Calculated properties

At the r2SCAN level, the (010) surface of gold zinc germanide (Au4ZnGe) (No. 70) (8.9 Å film) shows a theoretical VBM–CBM gap of 0.0 eV. At the r2SCAN+D3(BJ) level, 1T''-VTe2 (C2/m) shows a theoretical VBM–CBM gap of 0.0 eV.